Computed values

Q: What does hybrid DFT (HSE06) give for titanium at an interstitial site (Ti_i) in monoclinic ordered In0.125Al0.875N (space group Cm, monoclinic) (an ordered alloy) (remark: a lower state may be missing; this method missed its lab check on levels)?
A: The PL band width W(300 K) for electron capture by the +3 state is 0.65 eV.

Task: estimate the RPBE//rev-vdW-DF2 result for the decomposition of surface-bound CH2CHCCH2O to surface-bound CHCHCCH2O and hydrogen adatom on Ru(10-15).
Answer: activation energy (E_a) relative to the adsorbed reactant state 0.41 eV

Q: What does DFT (r2SCAN) give for the Ti adatom on Si/Ti-terminated C49 TiSi2(001) (ideal cut) (remark: not checked against measurements; its lowest form is Ti on Si's site plus Si adatom; uses lower magnetic states in which it wasn't relaxed; this ideal face wouldn't be stable in equilibrium)?
A: The ΔE_f^eff vs. stoichiometric bulk at 300 °C is 1.59 eV.

Task: estimate the harmonic transition-state theory on r²SCAN+rVV10//rev-vdW-DF2 result for the reaction Ti(CH3)(Cp)* → Ti(CH3)* + (Cp)* on Al-terminated Al3Ti(110) (remark: the same calculation in rev-vdW-DF2 missed its lab check on barriers; the saddle has no imaginary mode on a rigid slab; a much lower path may exist; DFT didn't follow the whole path).
Answer: 200 °C forward rate constant, log10(k/s⁻¹) -5.8, 300 °C forward rate constant, log10(k/s⁻¹) -2.2, 400 °C forward rate constant, log10(k/s⁻¹) 0.3 and log10 of the reverse rate constant in s⁻¹ at 300 °C, per site at unit coverages 7.7

Q: What does HISS give for F_O in amorphous In-Ga-Zn-O (In:Ga:Zn = 3:1:2) (mean over sites) (remark: a learned potential made the glass; not checked against measurements; some sites trap no further electrons; some of its traps are shallow in r2SCAN, and may ionise in a larger cell)?
A: The (+/−) thermodynamic transition level below the conduction band edge is -0.61 eV.

Task: estimate the LAK on r²SCAN geometries result for an O atom (bonded to 2 In and 1 Ga; 2.95 Å from the defect) at an O vacancy holding one H (charge +1; as H on metal; the missing O was bonded to 1 In, 1 Ga and 1 Zn; nearest metals Ga at 1.8 Å, In at 2.3 Å, Zn at 2.6 Å, Ga at 3.3 Å and Zn at 3.5 Å) in amorphous indium gallium zinc oxide with an atomic ratio of In:Ga:Zn = 2:1:1 (remark: such values missed their lab check; a learned potential made the glass).
Answer: ¹⁷O C_Q 3.65 MHz

Task: estimate the ωB97M-V//r²SCAN+rVV10 result for HNMe2 adsorbed on bare α-Al2O3(0001) (coverage 0.73 per nm², intact).
Answer: ΔE_ads (negative means binding) -2.20 eV

Q: What does hybrid DFT (HSE06) give for O vacancy decorated with 2 H atoms near the (001) interface of monoclinic HfO2 on amorphous SiO2 (0.5 Å into the monoclinic HfO2 from interface 2) (remark: one site in one model; includes a wider rearrangement of the stack; not checked against measurements)?
A: The E_bind(2 H) referenced to free atoms, positive for binding, q = +1 for both initial and final states is 4.88 eV, the E_bind(2 H) referenced to free atoms, positive for binding, q = 0 for both initial and final states is 6.50 eV and the binding energy (positive if bound) relative to 2 free H atoms (Fermi level at the CBM of monoclinic HfO2) is 6.01 eV.

Q: What does rev-vdW-DF2 give for tetragonal MoSi2(112) slab with Si termination and a CO adsorbate layer (1.24 nm² cell) (remark: at best metastable in rev-vdW-DF2; lies above a mixture of thinner and denser layers in rev-vdW-DF2)?
A: The work function at an adsorbate density of 12.9 nm⁻² is 5.84 eV and the Δq_Bader per adsorbate (mean, negative for electron gain) at 12.9 nm⁻² is -0.94 e.

Q: What does ωB97X-D3(BJ) give for the transition state of the gas-phase protolysis CoCp(CO)2 + N2H4 → Co(NH2NH)(CO)2 + CpH (singlet path)?
A: The breaking cobalt–carbon bond distance is 4.15 Å, the Mayer bond order of the breaking Co–C bond is 0.00, the breaking hydrogen–nitrogen bond distance is 1.27 Å, the Mayer bond order of the breaking H–N bond is 0.41, the length of the developing cobalt–nitrogen bond is 1.87 Å and the Mayer bond order between the bond-forming Co and N atoms is 1.15.

Q: What does r²SCAN on r²SCAN+rVV10 geometries give for a free-standing ZrO2 slab (parent phase: tetragonal P42/nmc, orientation: (001), cation layers: 6) (indexed on a 3.6 × 3.6 × 5.2 Å cell, at +3% biaxial strain, bare, held to its symmetry) (remark: not checked against measurements; keeps its phase only while its symmetry is held)?
A: The γ_surf (mean of both faces, relative to the equally strained crystal) is 1.38 J m-2, the excess energy over the strain-free bulk monoclinic polymorph (P21/c) is 563.6 meV per cation and the absolute vacuum-level difference between the two surfaces is 0.00 eV.

Task: estimate the LAK with a full core hole on r²SCAN geometries result for an O atom (of a hydroxyl; neighbours Ga at 1.89 Å (which has 4 O), Zn at 2.15 Å (5 O); H at 0.967 Å; 0.97 Å from the defect) at interstitial H (charge +1; as a hydroxyl; nearest metals Ga at 2.3 Å, Zn at 2.6 Å, Ga at 2.9 Å, In at 3.1 Å and Ga at 3.2 Å) in amorphous indium gallium zinc oxide with an atomic ratio of In:Ga:Zn = 2:2:1 (remark: such values missed their lab check; a learned potential made the glass; includes a lasting rearrangement of the glass).
Answer: change in oxygen K-edge X-ray absorption onset energy from that of the same atom without the defect 1.08 eV and centre-of-gravity shift of the O K-edge absorption spectrum with respect to the same atom in the defect-free cell 0.66 eV